| Formula | System | Theory | Remark | Result |
|---|---|---|---|---|
| adsorbate-free (111) surface of CoSi₂ with Si/Co/Si as its top three atomic layers | Mo atom (in C5MoO5; bonded to 5 C, and to 2 Si and Co of the surface) of reacted Mo(CO)6 (split into C5MoO5 (on Co and Si) and CO (on Co)), surface concentration Γ = 0.91 nm⁻² | r2SCAN on r2SCAN+rVV10 geometries | other products may be lower | initial-state Bader charge of Mo (no core hole) 1.29 e; q_Bader(Mo) with the core hole (hole charge included) 0.97 e; gain in QTAIM electron population of the adsorbate due to the core hole (exaggerates the charge transfer) 0.80 |
| the (314) twin boundary in C11b WSi2 | - | r2SCAN meta-GGA | not checked against measurements | work of separation 3.09 J m-2 |